Calculated properties

[r2SCAN meta-GGA] Pd3Ni3Ge2Si (P-62m), (10-10) surface, 5.4 Å film: work function φ = 4.64 eV
[DFT (PBEsol)] NaTiS2, thin film exposing the (11-20) face, roughly 10 angstroms thick: work function φ = 3.63 eV
[HSEsol] tetragonal WB, (100) facet, film 6.2 angstroms in thickness: work function φ = 4.62 eV
[r2SCAN meta-GGA] La2Zn2In (P4/mbm), (100) facet, film 7.2 angstroms in thickness: work function φ = 2.65 eV
[SOGGA] W3Te4 (R-3), (10-11) surface, 14.1 Å film: work function φ = 4.82 eV
[HSE06 hybrid DFT] ZrCu2Zn (Fm-3m), (110) surface, 8.7 Å film: work function φ = 3.89 eV
[optPBE-vdW] CoRuP2 (P2_1/m), (001) facet, film 11.5 angstroms in thickness: work function φ = 5.34 eV
[DFT-LDA] KMnTe2 (I-4m2), (100) facet, film 10.7 angstroms in thickness: work function φ = 3.76 eV
[MS-PBEl] CaPtGa (P-6m2), (11-20) facet, film 10.7 angstroms in thickness: work function φ = 3.50 eV
[DFT (PBEsol)] Au3In5Sb (Imm2), (010) facet, film 20.9 angstroms in thickness: work function φ = 4.25 eV
[HSE06 hybrid DFT] AuAg3In (R3m), (11-20) facet, film 5.9 angstroms in thickness: work function φ = 4.18 eV
[DFT-LDA] Zr2VN2 (C2/m), (110) surface, 8.2 Å film: work function φ = 2.45 eV
[HSE06 hybrid DFT] Ti2Mo (I4/mmm), (001) facet, film 4.7 angstroms in thickness: work function φ = 3.32 eV
[r2SCAN meta-GGA] ordered Hf0.6Ti0.4Se2, tantalum-on-hafnium substitution (site 2 of 2) in a sheet, substituted fraction x = 1/6: work function φ = 5.23 eV
[DFT (PBEsol)] V2Mn3CoSi2 (R3m), (11-20) facet, film 3.9 angstroms in thickness (remark: doubtful): work function φ = 4.68 eV
[rev-vdW-DF2] Sc3Sn (Pm-3m), (111) facet, film 5.1 angstroms in thickness: work function φ = 3.88 eV